Calculated properties

* Rb2MnF6 [#225], biaxially strained by -0.8% in the (111) plane: DFT (PBEsol) magnetic moment 0.3 μB per atom
* Fe2Co3Ni3 [#115]: DFT (PBEsol) magnetic moment 1.5 μB per atom